First-principles data

monoclinic SbAsTe₃ in C2/m
functional: an independent-particle absorption spectrum (r²SCAN+rVV10, shifted to G0W0's gap)
remark: by direct transitions alone, 0.12 eV above the indirect gap
photon energy at which the absorption coefficient reaches 1 μm⁻¹: 0.54 eV

tetragonal Ga₂SiTe in I4̄2d
functional: r²SCAN+rVV10 with independent particles and HSE06's gap, where absorption reaches 1 per μm
remark: by direct transitions alone, 0.49 eV above the indirect gap
photon energy at which the absorption coefficient reaches 1 μm⁻¹: 1.90 eV